First-principles data

Calculations on the Ni-Zn-Al compound Ni6ZnAl8 (space group No. 148) with r2SCAN yield an intraband plasma frequency of 4.95 eV, an RMS Fermi velocity of 6.91 ×10⁵ m/s, a ρλ of 14.7 ×10⁻¹⁶ Ω m², a minimum plasma frequency of 4.28 eV, a largest intraband plasma frequency of 5.26 eV and a best-axis ρλ of 13.1 ×10⁻¹⁶ Ω m². Calculations on La2NiTe (space group R-3m) with r²SCAN+rVV10 yield an intraband plasma frequency of 2.13 eV, an RMS Fermi velocity of 3.82 ×10⁵ m/s, a ρλ of 43.5 ×10⁻¹⁶ Ω m², a minimum plasma frequency of 1.49 eV, a largest intraband plasma frequency of 2.39 eV and a best-axis ρλ of 35.2 ×10⁻¹⁶ Ω m². With r2SCAN, we obtain for Zr4PtAl (space group I422) an intraband plasma frequency of 2.49 eV, an RMS Fermi velocity of 2.28 ×10⁵ m/s, a ρλ of 20.6 ×10⁻¹⁶ Ω m², a minimum plasma frequency of 1.82 eV, a largest intraband plasma frequency of 3.47 eV and a best-axis ρλ of 12.1 ×10⁻¹⁶ Ω m². With r2SCAN, we obtain for the Ta-W-Cr compound Ta2WCr (space group No. 225) an intraband plasma frequency of 5.76 eV, an RMS Fermi velocity of 4.79 ×10⁵ m/s and a ρλ of 7.85 ×10⁻¹⁶ Ω m².